Compound & Case & Method & Remark & ΔE$_B$(Ru 3d5/2) relative to the substrate line [eV] & Ru 3d5/2 BE shift from the substrate line (initial-state part only) [eV] & ΔBE_final(Ru 3d5/2) vs. substrate peak [eV] \\
\hline
clean RuAl(110) surface & surface Ru atom (bonded to 6 Al and 4 Ru, and to O of the adsorbate; 0.1 Å above the adsorbate-free surface's top heavy atom; one of 4 alike) beside intact adsorbed RuO4, at a coverage of 1.00/nm² & r²SCAN ΔSCF on r²SCAN+rVV10 geometries & its lab check passed, but had no case like this; partly dissociated, with a bond stretched by over 18%; at best metastable, as a reacted form is lower & 0.28 & 0.42 & -0.14 \\